Q: What does HSE06 on r2SCAN geometries give for an O atom (bonded to 1 In, 1 Ga and 2 Zn at 1.98 to 2.28 Å) in amorphous InGaZnO4 (a-InGaZnO4) (defect-free quenched configuration #2) (remark: such values missed their lab check; a learned potential made the glass)?
A: The electric quadrupole coupling constant C_Q of the O-17 nucleus is -2.97 MHz.